First-principles data

crystal, symmetry, system, functional, shortest bond length of H at the dislocation core in the +1 charge state [Å], "net atomic charge of H at the dislocation core from Löwdin population analysis, charge state +1 [e]", "distance r from the core center, most stable site, charge state +1 [Å]", "excess Voronoi volume of its most stable site in the clean dislocation core, for charge state +1 [%]"
AlSb, "F4̄3m, #216", "H_i at the Al-terminated core of the 30° Shockley partial, Burgers vector 1/6⟨112⟩, line along ⟨110⟩, glide plane (111), core structure: glide set, with its core atoms paired along the line, one defect per 17.5 Å of line", r2SCAN, 1.72, -0.21, 0.6, -1.0